Calculated properties

Formula	Case	Method	Result
isolated Lu⁰–Hg⁰ atom pair	lowest electronic state found, unrestricted calculation	scalar-relativistic r2SCAN	⟨S**2⟩ at r = 1 Å 3.76; ⟨S**2⟩ at r = 1.1 Å 3.76; ⟨S**2⟩ at r = 1.2 Å 3.76; ⟨S**2⟩ at r = 1.3 Å 3.76; ⟨S**2⟩ at r = 1.4 Å 3.76; ⟨S**2⟩ at r = 1.5 Å 3.76
isolated Tc⁰–Re⁰ atom pair	lowest electronic state found, unrestricted calculation	scalar-relativistic r2SCAN	⟨S**2⟩ at r = 1.4 Å 2.01; ⟨S**2⟩ at r = 1.5 Å 2.02; ⟨S**2⟩ at r = 1.6 Å 2.02; ⟨S**2⟩ at r = 1.8 Å 2.02; ⟨S**2⟩ at r = 2 Å 2.79